Y₆IrO₁₂ (R3̄); HSE06; theoretical largest spacing between adjacent energy levels near the Fermi level: 2.836 eV; theoretical HOMO-LUMO gap: 2.203 eV; largest on-site spin moment: 1.499 μB
Bi2Sb2S3Te3, neutral Bi vacancy in a sheet, 20-atom cell; HSE06; theoretical largest spacing between adjacent energy levels near the Fermi level: 0.921 eV; theoretical HOMO-LUMO gap: 0.000 eV
RbK₂LaBr₆ (R3); PBEsol0; theoretical largest spacing between adjacent energy levels near the Fermi level: 6.510 eV; theoretical HOMO-LUMO gap: 6.510 eV
stannite CZGSe, Pd substitutional on Cu, 1 in 8; HSE06; theoretical largest spacing between adjacent energy levels near the Fermi level: 0.352 eV; theoretical HOMO-LUMO gap: 0.000 eV; vs experimental value: undoped Cu2ZnGeSe4 (phase not stated): band gap 1.63 eV (direct)
bridgmanite (MgSiO3) (Pnma), Ti substituting for Mg, 1 in 8; MVS; theoretical largest spacing between adjacent energy levels near the Fermi level: 5.506 eV; theoretical HOMO-LUMO gap: 1.423 eV; vs experimental value: undoped MgSiO3 (enstatite, Pbca): band gap 8.8 eV (300 K, normal-incidence specular reflectance)
AgCu₂PS₄ (Pmn2₁); HSE12s; theoretical largest spacing between adjacent energy levels near the Fermi level: 2.758 eV; theoretical HOMO-LUMO gap: 2.758 eV
chalcopyrite magnesium germanium phosphide, Nb substitutional on Ge, 1 in 8; evGW@r2SCAN; theoretical largest spacing between adjacent energy levels near the Fermi level: 0.955 eV; theoretical HOMO-LUMO gap: 0.830 eV; vs experimental value: undoped MgGeP2 (sphalerite, F-43m): band gap 2.0 eV
Tl₂TeCl₂Br₄ (C2/m); HSE06; theoretical largest spacing between adjacent energy levels near the Fermi level: 2.763 eV; theoretical HOMO-LUMO gap: 2.763 eV